When ordered Ga0.2Al0.8 in I4/mmm is calculated with DFT (r2SCAN), the V_zz(Ga) is -2.19 ×10²¹ V/m², the Ga quadrupolar asymmetry parameter η_Q is 0.00, the absolute value of the nuclear quadrupole coupling constant of gallium is 9.05 MHz and the highest Ga NQR frequency is 4.53 MHz.